Computed values

When Ca4PbO5 [I4] is calculated with DD-r2SCANH, the calculated VBM–CBM gap is 4.29 eV. We ran rVV10 on AlGeTe$_3$ [P-31m] and found that its calculated VBM–CBM gap is 0.66 eV.